Computed values

Within DFT-r2SCAN, orthorhombic Li<sub>6</sub>RhIn intermetallic in Amm2, no. 38 is found to have an average volume per atom of 16.3 Å³/atom.
Within DFT-r2SCAN, L12 Ni<sub>3</sub>In is found to have an average volume per atom of 12.7 Å³/atom.